Co₃SrO₅ in Cmcm / r²SCAN / energy of formation -1.59 eV per atom
TaSn₂ScO₆ in Pc / r2SCAN+rVV10 / net moment 0.00 μB per atom
Cu₂LuGdGe₂ in Pmn2₁ / r²SCAN / volume 18.6 Å³ per atom
RhCuCs₃O₅ in C2/m / r²SCAN / energy of formation -1.19 eV per atom
PtCs₂Po₂ in Cmc2₁, ISPIN = 1 / r2SCAN+rVV10 / energy of formation -0.76 eV per atom
VScAs in I4/mmm, double counting: fixed, kelvin: 600 / PBEsol+DMFT at 600 K with a fixed double counting, paramagnetic / paramagnet's gap by DMFT 0.0 eV / mass enhancement by DMFT 1.2 / electronic heat capacity coefficient γ by DMFT, per formula unit 6.4 mJ/(mol K²) / paramagnet's largest lasting local moment along one axis by DMFT 0.3 μB / largest instantaneous local moment along one axis by DMFT 1.88 μB
CuPtSbS3 in P21 / r²SCAN / net moment 0.00 μB per atom
VCu₄Cl₇ in F-43m / r2SCAN+U / energy of formation -0.86 eV per atom
K2HfCl6 in I4/m / HSEsol / volume 27.9 Å³ per atom
Cu2TiSn in Fm-3m / r²SCAN / energy of formation -0.06 eV per atom
half-Heusler LiAlSn in F-43m / r²SCAN / volume 22.0 Å³ per atom
GaIr₄W₂V in Pmm2 / r²SCAN / volume 14.5 Å³ per atom
ThRb₂Br₆ in P2₁/c / r2SCAN+rVV10 / density 4.37 g/cm³ / cohesive energy 3.90 eV/atom
AgLi₂F₆ in P4₂/mnm, compare: mixture / GGA-PBE / volume in PBE 11.99 Å³ per atom / formation energy in PBE -1.807 eV per atom / largest moment on an atom in PBE 0.32 μB
Sr₂Ba₃F₁₀ in R-3m / HSE / calculated least direct gap 8.77 eV
PdLi₂F₄ in I4/mmm / r²SCAN / calculated least direct gap 2.15 eV
VBe₃N₃ in P-6m2 / evGW0 from r2SCAN / least direct gap by evGW0 1.71 eV
Rh₄Mn₃CeO₁₂ in Im-3 / r2SCAN+U / volume 10.7 Å³ per atom
CrAlNiO₄ in P4₁22 / r2SCAN+U, at 300 K with vibrations / volume at 300 K with vibrations by r2SCAN+U 9.82 Å³ per atom
HgAgTeI in Pmma / HSE / calculated band gap 2.10 eV
VF4 in I4/mmm / r2SCAN+U+rVV10 / energy of formation -2.98 eV per atom [observed: VF4 (P21/c): formation enthalpy = -2.9103 eV/atom (298 K)]
MnRuAs in P-62m / r²SCAN / largest atomic moment 3.90 μB / size of the spin polarisation at Fermi level 50 % / lead of parallel spins over the best other order 36.9 meV per magnetic atom
NpMn2Si2 in Immm / r²SCAN / net moment 0.00 μB per atom
rock-salt SrSe in Fm-3m / GGA-PBE / density 4.44 g/cm³ / energy above competing phases -1059 meV/atom / cohesive energy 4.19 eV/atom [observed: density = 4.54 g/cm³, cohesive energy = 776 kJ/mol (heats of formation)]